Simulation summary

La<sub>2</sub>NbO<sub>5</sub> (Pnma) by r2SCAN meta-GGA -> ρ × λ (worst axis) 609 ×10⁻¹⁶ Ω m², transport spin polarization 100 %
O<sub>6</sub>SrV<sub>2</sub> (C2/c) by r2SCAN meta-GGA -> number of electrons in occupied 3d states per V atom 2.9, centroid of the occupied V 3d PDOS (E<sub>VBM</sub> = 0) -2.74 eV, number of electrons in occupied 2p states per O atom 4.8, centroid of the occupied O 2p PDOS (E<sub>VBM</sub> = 0) -1.66 eV
Al<sub>2</sub>BLaRu<sub>2</sub> (P4/mmm) by r2SCAN meta-GGA -> computed band gap E<sub>g</sub> 0.00 eV
C16H12N2S4 (P-1) by r2SCAN+rVV10 -> effective mass of electrons 3.50 m_0